Calculations on Ru3WO8 in Immm with r2SCAN (remark: doubtful: the cell and its end members may not have kept one structure) yield a mixing energy relative to RuO2 and WO2 in the P42/mnm structure of -79.92 meV per atom.
Calculations on RuWO4 in I41md with HSE06 (remark: doubtful: the cell and its end members may not have kept one structure) yield a mixing energy relative to RuO2 and WO2 in the P42/mnm structure of -250.9 meV per atom.
Calculations on RuW3O8 in Immm with LDA (remark: doubtful: the cell and its end members may not have kept one structure) yield a mixing energy relative to RuO2 and WO2 in the P42/mnm structure of -49.02 meV per atom.